Simulation summary

Task: estimate the HSE result for CdZrAg (P6_3/mmc).
Answer: bulk modulus 92 GPa

Task: estimate the SevenNet-0 (machine-learned potential) result for NiGaAl (F-43m) (lattice fixed to that of CuGaAl).
Answer: lowest zone-center optical phonon frequency (negative if imaginary) 141.4 cm⁻¹

Task: estimate the LDA result for La2PSe (P4/mmm).
Answer: bulk modulus 85 GPa

Q: What does PET-OMat-S (machine-learned potential) give for NbNi (P4/mmm)?
A: The bulk modulus is 178 GPa.

Task: estimate the r²SCAN result for Mg4InGaAs2N8 (Pm).
Answer: cell volume per atom 12.3 Å³/atom

Q: What does optPBE-vdW give for V4SiTe8 (F-43m)?
A: The electronic DOS in a window of about ±0.4 eV centered on the Fermi energy is 0.584 states/eV per atom, the spin polarisation of the electronic states near the Fermi level is -26.61 % and the largest local magnetic moment (spin contribution) is 1.098 μ_B.

Q: What does B3LYP give for AgInGa4Te4Se4 (P-42m)?
A: The calculated bandgap energy is 1.53 eV.

Task: estimate the r²SCAN result for Pb5C4Ge (I-4m2) (+1% (001) biaxial strain).
Answer: lowest zone-center optical phonon frequency (negative if imaginary) 31.68 cm⁻¹

Task: estimate the GGA-PBEsol result for AgAuInAlS2Se2 (C2).
Answer: electron band mass 0.16 mₑ

Task: estimate the HSE result for Heusler FeCo2Ge (uniaxial strain ∥ [110]: +1.2%).
Answer: calculated bandgap energy 0.00 eV

Q: What does GGA-PBEsol give for RbCdBiF6 (P312)?
A: The electron band mass is 1.15 mₑ.

Q: What does GGA-PBEsol give for YOF (Pnma)?
A: The bulk modulus is 99 GPa.

Task: estimate the PET-OMat-S (machine-learned potential) result for Hg3ZnSe2Te2 (R3m).
Answer: E_f -0.24 eV atom⁻¹

Task: estimate the PBEsol+D3(BJ) result for Cs3RbAu2Bi2 (Pm) (remark: doubtful: it relaxed to a cell whose proportions differ from the given one's by over 8%).
Answer: electron band mass 0.35 mₑ

Q: What does MS0 give for Mg3Cu2In (P4/mmm)?
A: The electronic DOS in a window of about ±0.2 eV centered on the Fermi energy is 0.293 states/eV per atom.

Task: estimate the GGA-PBEsol result for Zn5S3SeTe (R3m).
Answer: lowest zone-center optical phonon frequency (negative if imaginary) 34.79 cm⁻¹

Task: estimate the r²SCAN result for Be2Sn2P3As (C2) (+1.2% (001) biaxial strain).
Answer: strain energy per atom 2.841 meV per atom and avg. in-plane stress (+ = tension) 1.821 GPa

Task: estimate the HSE result for HfW2Si6 (C222).
Answer: E_f -0.35 eV atom⁻¹

Task: estimate the GGA-PBEsol result for FeCo4Al3 (P4/mmm).
Answer: single-crystal elastic constant C13 155.6 GPa, single-crystal elastic constant C33 274.8 GPa, single-crystal elastic constant C44 151.7 GPa, largest local magnetic moment (spin contribution) 2.808 μ_B, polycrystalline Poisson's ratio ν (Hill average) 0.265 and polycrystalline longitudinal elastic wave velocity vl 7.079 km s⁻¹

Q: What does vdW-DF-cx give for Ge2Si (I-4m2) (+4.5% shear, axes [001] and [110]) (remark: doubtful: the gap is so narrow that the bands may be crossed or inverted)?
A: The calculated direct gap Eg,dir is 0.332 eV.

Q: What does PBEsol+D3 give for HgSb2S2Cl2 (C2/m)?
A: The calculated direct gap Eg,dir is 1.167 eV.

As measured, Si (cubic, Fd-3m) has a band gap of 1.11 eV.
Task: estimate the HISS result for Si (P-62m).
Answer: calculated bandgap energy 0.00 eV

Task: estimate the HSE12 result for Ta2MoO8 (Cmm2) (lattice fixed to that of V2MoO8).
Answer: calculated direct gap Eg,dir 3.541 eV

Task: estimate the PET-MAD-S 1.6 (machine-learned potential) result for NaCuHgSiS4 (I-4).
Answer: bulk modulus 57 GPa